amorphous In-Zn oxide (In:Zn = 5:1), In atom (bonded to 6 O; 3.27 Å from the defect) at an O vacancy (charge +2; the missing O was bonded to 4 In; nearest metals In at 2.0 Å, In at 2.5 Å, In at 2.9 Å, In at 3.0 Å and Zn at 3.2 Å) by r²SCAN (remark: such values missed their lab check, which had only other elements; a learned potential made the glass; includes a lasting rearrangement of the glass) → ¹¹⁵In quadrupolar coupling constant C_Q 177 MHz, η (EFG) 0.55
LiNbO3-type TaLiO3, Pd_{Ta}, at the chemical-potential limit giving the lowest formation energy, Δμ(Pd) = -0.08 eV, Δμ(Ta) = -8.51 eV (elemental references) by r2SCAN with HSE06 band edges + a polaron self-interaction correction (remark: not checked against measurements) → formation energy (charge 0, Fermi level at VBM) 3.06 eV
amorphous SiO2 of low density, one NO molecule, at one cell's bottleneck, in a ring of 9 Si and 9 O atoms, centred 2.59 Å from the nearest atom of the undisturbed glass, closest contact O to O 2.72 Å by transition-state theory on r2SCAN+rVV10 (remark: not checked against measurements; the glass is a bond-switching model; the search can miss sites where the gas takes an electron or reacts; uncertain by an order of magnitude or more; a real film may be far more permeable) → log₁₀[P/(mol m⁻¹ s⁻¹ Pa⁻¹)] (that cell, dilute gas, 25 °C) -12.4, log₁₀[P/(mol m⁻¹ s⁻¹ Pa⁻¹)] (that cell, dilute gas, 200 °C) -13.0, log₁₀[P/(mol m⁻¹ s⁻¹ Pa⁻¹)] (that cell, dilute gas, 400 °C) -13.2, log₁₀[P/(mol m⁻¹ s⁻¹ Pa⁻¹)] (that cell, dilute gas, 900 °C) -13.3
layered hexagonal AlN kept flat, O substituting on 6.25% of the anion sites, with vacancies on 2.08% of the cation sites compensating, clamped to the wurtzite phase's (0001) plane at -1% biaxial strain, Al47N45O3 cell by GGA-PBEsol (remark: not checked against measurements) → energy referenced to the wurtzite film 441.6 meV per formula unit
[Mo(C2H5O7P2)(OH)(H2O)3]- (solvent: water), octahedral, quartet, ligand bound by 2 phosphoryl O, protonated at alcohol O and phosphoryl O; ligand, in any protonation state: 1-hydroxyethane-1,1-diphosphonate by ωB97M-V/SMD//B3LYP-D4 with no outer waters → IAO partial charge of Mo 1.45 e, intrinsic atomic orbital (IAO) charge of the 1-hydroxyethane-1,1-diphosphonate ligand -2.38 e, IAO group charge averaged over the water ligands 0.14 e, q_IAO(OH ligand) -0.50 e, q_IAO(most positive H) 0.442 e, unpaired spin population on the Mo atom 2.83
amorphous Ga-Zn mixed oxide with a molar Ga-to-Zn ratio of 1:1, Ga atom (neighbours O at 1.82, 1.87, 1.88, 2.08 and 2.28 Å; nearest metal Zn at 2.90 Å; 2.42 Å from the defect) at interstitial H (charge +1; as a hydroxyl; nearest metals Zn at 2.4 Å, Ga at 2.4 Å, Zn at 2.4 Å, Ga at 2.6 Å and Zn at 3.0 Å) by r²SCAN (remark: such values missed their lab check; a learned potential made the glass) → NQCC C_Q for Ga-71 25.7 MHz, η (EFG) 0.29
bare monoclinic HfO2(-111), C atom (bonded to 2 F and C, and to O of the surface) of intact adsorbed hexafluorobutadiene, coverage 0.76 per nm² by r2SCAN on r2SCAN+rVV10 geometries (remark: at best metastable, as a reacted form is lower) → Bader charge on C in the ground state 1.84 e, Bader atomic charge q(C) in the core-hole final state, hole charge counted 0.71 e, number of electrons gained by the adsorbate on core-hole formation from Bader analysis, which overestimates the charge transfer 0.75
amorphous Ga-Zn mixed oxide with a molar Ga-to-Zn ratio of 1:2, Ga atom (bonded to 4 O at 1.83 to 1.87 Å), sample 3, generated by quenching, no defect introduced by r2SCAN with semicore states (remark: such values missed their lab check; a learned potential made the glass; the sign means little, as η is near 1) → NQCC C_Q for Ga-71 -10.5 MHz
amorphous In-Ga-Zn-O (In:Ga:Zn = 1:3:6), Ga atom (neighbours O at 1.87, 1.87, 1.94, 2.01 and 2.01 Å; nearest metal Zn at 2.87 Å), sample 7, generated by quenching, no defect introduced by r²SCAN (remark: not checked against measurements; a learned potential made the glass) → initial-state chemical shift of the Ga 1s binding energy from its mean in the defect-free film -0.20 eV
clean hexagonal La2O3(0001), ordered monolayer of the amine C10H6F17N (R-NH2 → RNH2*, R = 1H,1H,2H,2H-perfluorodecyl) by rev-vdW-DF2 (remark: not checked against measurements; a small difference, which magnifies errors) → energy change per molecule added on taking the packing density from 2.49 to 2.99 per nm² (negative if energy is released) -1.8 eV, energy change per molecule added on taking the packing density from 2.99 to 3.74 per nm² (negative if energy is released) -1.0 eV
cubic SrTiO3 (Pm-3m) with Hf on 12.5% of the Ti sites (2.1×10²¹ cm⁻³), periodic array of neutral dopants, at the undoped r2SCAN lattice, no spin-orbit coupling by HSE06 on r2SCAN geometries (remark: not checked against measurements) → calculated intrinsic band gap of the host material 3.307 eV
Ge(100) (2×1) surface with two H per dimer, one on each dimer atom, reaction Ge-H* + ZrCp(NMe2)3 → Ge-Zr(C5H5)(NMe2)2* + HNMe2 (ligand exchange on a hydrogen-ended surface), periodic surface cell, 1.28 nm² by r2SCAN+rVV10 → transition-state interatomic distance of the H–N bond made in the reaction 1.49 Å, transition-state interatomic distance of the Zr–Ge bond made in the reaction 4.50 Å, transition-state interatomic distance of the Ge–H bond broken in the reaction 1.73 Å, transition-state interatomic distance of the Zr–N bond broken in the reaction 2.17 Å, lower-bound estimate of the transition structure's imaginary frequency 722 1/cm
YAG (Al5Y3O12), Nb_{Al}, 16a site, CN = 6 (O), d_avg = 1.92 Å by HSE06 (remark: a charge may not be stable; the carriers may be the host's own) → lowest charge state that is stable -2 e
aqueous hydrolysis of the Si-N bond of Si(OSiH3)(NH2)2-NHSiH3 (SiON cluster model) assisted by H3PO4, 3 additional explicit water molecules, 1 M etchant, associative mechanism by r2SCAN-D4/SMD//B3LYP-D4 (remark: this method missed its lab check; probably overstates the barrier, as another protonated group would leave first; another of the molecules may react from a side branch more easily; ωB97M-V's Si-N barriers are far below those from measured etch rates) → largest free energy barrier at 25 °C measured from the reactants or any preceding minimum 55.2 kJ mol⁻¹, common logarithm of the transition-state theory (TST) rate per bond per second in 1 molar etchant at 25 °C 3.1
Ru(0001), with a quarter layer of O in hcp hollows (2×2), O atom (in C12H9Co2O6; bonded to C; O-C 1.18 Å) of reacted dicobalt hexacarbonyl tert-butylacetylene (split into C12H9Co2O6 (on O and Ru) and H (on Ru)), coverage 0.57 per nm² by r2SCAN ΔSCF on r2SCAN+rVV10 geometries (remark: not checked against measurements; other products may be lower) → ΔEB(O 1s) + Φ(adsorbate-free surface), relative to gaseous Co2(CO)6(HC≡CtBu), O bonded to C -3.21 eV, initial-state part of the O 1s shift (relative to O bonded to C in gaseous CCTBA, after adding the adsorbate-free surface's work function) -0.52 eV, final-state (screening) part of the O 1s shift (relative to O bonded to C in gaseous CCTBA, after adding the adsorbate-free surface's work function) -2.69 eV
alpha-Al2O3 (No. 167), F_{O}–Ga_{Al}, ground-state configuration in each charge state by HSE06 (remark: not checked against measurements) → E_f(strained) − E_f(unstrained) for q = -1 at EF = E_VBM, hydrostatic ΔV/V0 = -1.5% 343 meV, E_f(strained) − E_f(unstrained) for q = -1 at EF = E_VBM, hydrostatic ΔV/V0 = +1.5% -346 meV, strain-induced shift in formation energy under -2% in-plane biaxial strain on (001), q = -1, EF = E_VBM 693 meV, strain-induced shift in formation energy under +2% in-plane biaxial strain on (001), q = -1, EF = E_VBM -1020 meV, ΔE_form (-1% strain, uniaxial stress ∥ [100], q = -1, EF at VBM, most stable orientation) 122 meV, ΔE_form (+1% strain, uniaxial stress ∥ [100], q = -1, EF at VBM, most stable orientation) -194 meV
interstitial O in amorphous In-Ga-Zn oxide (In:Ga:Zn = 3:2:1), at a site where it rests at charge 0 as a peroxide ion, with O bonded to Ga at 1.88 Å, In at 2.26 Å, and O bonded to In at 2.10 Å, In at 2.24 Å, Fermi level at the conduction band minimum, against ½O2 by r²SCAN (remark: a learned potential made the glass; not checked against measurements, and a related check on crystals missed; a single hole may be bound too weakly; one site in one model) → energy of formation for charge state -1 0.00 eV
a-Si3N4 carrying 4.3 F and 4.3 NH per square nanometre, surface Si atom (bonded to F and 3 N; 1.7 Å below the adsorbate-free surface's top heavy atom) beside adsorbed atomic O, surface coverage 0.86 nm⁻² by r2SCAN+rVV10 (remark: one small patch, and a learned potential made the glass; the surface is metastable, as it has a lower form; a bond of the surface opens) → Si–F bond length 1.59 Å, minimum bond distance r_min(Si–N) 1.70 Å, largest bond length d(Si–N) 1.72 Å
parallel bilayer GaSe-type InS, AbbA BccB to AbbA CaaC sliding pathway, bottom-up stacking notation, uppercase anions by LDA (remark: not checked against measurements; the LDA lacks long-range dispersion) → binding energy between the layers 9.71 meV/Å²
amorphous In-Ga-Zn-O (In:Ga:Zn = 5:1:3), In atom (with a share of the trapped electrons; neighbours O at 2.07, 2.17, 2.21 and 2.23 Å; nearest metal Zn at 3.04 Å; 1.83 Å from the defect) at an O vacancy with one H 3.8 Å away (charge -1; as H on metal; the missing O was bonded to 1 Ga and 2 Zn; the metals nearest to the vacant site are In at 1.6 Å, In at 1.8 Å, Zn at 1.9 Å, Zn at 3.5 Å and In at 3.6 Å) by LAK on r2SCAN geometries (remark: such values missed their lab check, which had only other elements; a learned potential made the glass; it may ionize in a larger cell; metals trap two of the electrons, and in HSE06 such forms are almost never as stable as charge +1) → ¹¹⁵In quadrupolar coupling constant C_Q -287 MHz, η (EFG) 0.47
gaseous CoCp(C2Me2), name: (2-butyne)(cyclopentadienyl)cobalt by ωB97M-V without VV10//ωB97X-D3(BJ) (remark: not checked against measurements; a ground state's spin is unsure) → isotropic static electronic polarizability 19.5 Å^3
MgO (Fm-3m), N on O's site next to a vacancy of O, charge +2, spin 1/2, about C2 symmetry, nucleus: O with 6 Mg at 2.09 to 2.12 Å, 3.02 Å from the atom with the most spin, mean of 2 alike by PBEsol on HSE06 geometries → ¹⁷O isotropic hyperfine coupling constant -2.09 MHz, ¹⁷O anisotropic HFCC A_aniso (A∥ = A_iso + 2A_aniso) -4.59 MHz, e²qQ/h for ¹⁷O -0.38 MHz, Voronoi atomic spin population ρ 0.027 electrons
NiSi2 (No. 225), Sc_{Si} by PBEsol on r2SCAN geometries (remark: not checked against measurements) → heat of solution of scandium (references: bulk Sc and bulk Si) -0.45 eV
initially bare ZrN(100) with 1.2 N per nm² removed and 3 F put in place of each, removal of one surface atom as ZrF(g), 0.84 nm^2 surface supercell by rev-vdW-DF2//r2SCAN+rVV10 (remark: not checked against measurements; an upper bound) → energy of removal at the most favourable site found, using surface ligands where any are needed 8.52 eV